First-principles data

crystal & case & method & remark & highest energy on the proposed pathway, relative to the vapor-phase reactant [eV] \\
\hline
Co(CO)$_3$(NO)* → Co(CO)$_3$* + NO* on Al/Co-terminated CoAl(110) with 17.6 Co/nm² preadsorbed & periodic surface cell of 0.91 square nanometres & optB88-vdW//rev-vdW-DF2 & the same calculation in rev-vdW-DF2 missed its lab check on clean surfaces' barriers; no saddle was found on the path & -3.10 \\